First-principles data

When the gas-phase reaction ZrCp2Cl2 → ZrCpCl2 + Cp is calculated with PBE0-D3(BJ), the shortest Zr-C distance to the leaving ligand in the reactant is 2.493 Å, the longest Zr-C distance to the leaving ligand in the reactant is 2.534 Å, the total Wiberg-Mayer bond order to the leaving ligand is 1.29, the Bader charge on the leaving ligand in the reactant is -0.42 e and the electronic dissociation energy to unrelaxed fragments is 464 kJ/mol.